Calculated properties

formula & case & functional & remark & result \\
\hline
the gas-phase dissociative electron attachment e⁻ + Ir(CO)2(NO) → Ir(CO)2⁻ + NO & - & r2SCAN-D4//ωB97X-D3(BJ) & not checked against measurements & thermochemical threshold energy at 0 K 0.34 eV \\
amorphous carbon-doped silicon oxide (SiCOH) with a methyl/Si molar ratio of one third (represented by Si30C10O55H30) & one triplet O2 molecule & r2SCAN+rVV10 & not checked against measurements; the glass is a bond-switching model; the search can miss sites where the gas takes an electron or reacts & solution energy at the lowest site (from the free gas, negative if bound, median over 5 cells) -0.25 eV; solution energy at the lowest site with zero-point energy (from the free gas, negative if bound, median over 5 cells) -0.24 eV \\
clean Ru(0001) & reaction MoCp2H2 → C10H11Mo* + H* (by C-H scission; MoCp2H2 = bis(cyclopentadienyl)dihydridomolybdenum), surface cell area 1.01 nm², p = 10 Pa & transition-state theory on r2SCAN+rVV10 & this method missed its lab check on sticking probabilities; assumes that the H is carried off; crowded by its periodic images; the adsorbed molecule has a nearly broken bond & log10 of the net rate per site in s⁻¹, ignoring competing reactions (150 °C) 3.9; log10 of the net rate per site in s⁻¹, ignoring competing reactions (250 °C) 4.2; log10 of the net rate per site in s⁻¹, ignoring competing reactions (350 °C) 4.1; log10 of the net rate per site in s⁻¹, ignoring competing reactions (450 °C) 4.1 \\
amorphous phase of MgSiO3 & reaction Mg-O + H2O → Mg-OH + H-O of one molecule with one Mg-O bond, at one 3.04 Å bond picked as typical, with the attacked Mg bonded to 5 O, and the leaving O to 2 Si at angles of 77° and 149° to the bond, in the product & r2SCAN+rVV10 & a learned potential made the glass; other bonds change too; the attacked bond doesn't fully break & Bader charge of the attacked Mg 1.71 e; Bader charge of the leaving O -1.54 e; Bader charge of the molecule's O -1.44 e; Bader charge of the transferred H 0.68 e \\
amorphous InGaZnO4 & In atom (bonded to 6 O; 3.67 Å from the defect) at an O vacancy (charge +2; the missing O was bonded to 3 In and 1 Zn; nearest metals In at 2.1 Å, Zn at 2.2 Å, In at 2.4 Å, In at 2.9 Å and Ga at 3.0 Å) & r²SCAN & not checked against measurements; a learned potential made the glass; without the cell's charged background, about 0.2 eV higher per unit of positive charge; with the core hole its sign may differ & initial-state In 1s binding-energy shift (relative to its element's mean in the defect-free film) 0.33 eV; initial-state In 1s binding-energy shift (relative to the same atom without the defect) 0.44 eV \\
As_Si at the CoSi2(111) (Si-terminated)/TaN(0001) (WC-type, Ta-terminated) coincidence interface & 1 solute per 0.86 nm², 7:12 surface unit cell match, twist angle 10.9°, TaN strain -2.2% and -2.2% & r²SCAN & not checked against measurements; an idealized interface, with no sites tried inside the TaN & segregation energy from a substitutional site in bulk CoSi2 (negative if bound) (most stable site) -0.41 eV \\
amorphous mixed oxide of indium, gallium and zinc in the atomic proportions 3:1:2 & O atom (neighbours Zn at 1.93 Å (which has 3 O), In at 2.03 Å (5 O), In at 2.06 Å (5 O); 2.8 Å from the defect) at interstitial H (charge -1; as H on metal; nearest metals Zn at 1.6 Å, Zn at 1.7 Å, Ga at 3.1 Å, In at 3.3 Å and In at 3.3 Å) & r²SCAN & such values missed their lab check; a learned potential made the glass; usually not the lowest form at this charge & quadrupole coupling C_Q of ¹⁷O 4.76 MHz; field-gradient asymmetry η 0.60 \\
Mo(110) with half a monolayer of O adsorbed at three-fold hollows in a (2×1) pattern & C atom (in C2H6N; bonded to 3 H and N; one of 2 alike) of reacted HfCp(NMe2)3 (split into C9H17HfN2 (on Mo and O) and C2H6N (on Mo)), θ = 0.89 nm⁻² & r2SCAN ΔSCF on r2SCAN+rVV10 geometries & not checked against measurements; other products may be lower & core-level C 1s binding-energy shift (relative to C bonded to 3 H and N in gaseous HfCp(NMe2)3, after adding the adsorbate-free surface's work function) -0.28 eV; initial-state part of the C 1s shift (relative to C bonded to 3 H and N in gaseous HfCp(NMe2)3, after adding the adsorbate-free surface's work function) 1.86 eV; final-state (screening) part of the C 1s shift (relative to C bonded to 3 H and N in gaseous HfCp(NMe2)3, after adding the adsorbate-free surface's work function) -2.14 eV \\
the aqueous conversion of [Ti(C2H7O7P2)(OH)(H2O)3]²⁺ (octahedral, singlet, ligand bound by 2 phosphoryl O, protonated at alcohol O and phosphoryl O ×3) to [Ti(C2H8O7P2)(OH)2(H2O)3]²⁺ (octahedral, singlet, ligand bound by 1 phosphoryl O, protonated at alcohol O and phosphoryl O ×4) & balanced by liquid water; ligand, in any protonation state: 1-hydroxyethane-1,1-diphosphonate & LC-ωPBE-D3(BJ)/SMD//B3LYP-D4 with no outer waters & not checked against measurements & standard Gibbs energy change at 25 °C 26.0 kJ/mol \\
acetylacetone (enol) adsorbed on hydroxylated monoclinic HfO2(001), with 7.6 bridging OH per nm² & coverage 0.95 per nm², reacted: split into C5H7O2 (on Hf) and H (on O), 1 O-H bond opened & HSE06-D3//r2SCAN+rVV10 & not checked against measurements; other products may be lower & reactive adsorption energy from the gas (negative if exothermic) -1.45 eV \\
Si(OH)3-OH(aq) hydrolysis via Si–O scission & alternative associative route rather than the lowest found, in neat water with 3 additional explicit waters & ωB97M-V/SMD//B3LYP-D4 & this method missed its lab check & Gibbs energy barrier at 25 °C (largest rise from the reactants or any minimum reached first) 93.1 kJ/mol \\
the reaction Ir(CH2CHCH2)* + O* → Ir(CH2CCH2)* + OH* on Ir(211) & - & harmonic transition-state theory on optB88-vdW//rev-vdW-DF2 & the same calculation in rev-vdW-DF2 missed its lab check on barriers & log10 of the forward rate constant in s⁻¹ (200 °C, per site at unit coverages) -4.6; log10 of the forward rate constant in s⁻¹ (300 °C, per site at unit coverages) -1.6; log10 of the forward rate constant in s⁻¹ (400 °C, per site at unit coverages) 0.6; log10 of the backward rate constant in s⁻¹ (300 °C, per site at unit coverages) -0.4 \\